Computed values

Si2Se3O in C2, monoclinic
functional: DFT (r2SCAN)
calculated band gap: 2.91 eV

YAuNi in Imma, orthorhombic, same cell size and shape as YPtNi
functional: LDA (VWN)
calculated band gap: 0.00 eV

Au2Cu2SnSb in I4mm, tetragonal, +2% biaxial strain parallel to (001)
functional: DFT (LDA)
calculated band gap: 0.00 eV

CsScS2 in R-3m
functional: hybrid DFT (HSE06)
calculated band gap: 2.62 eV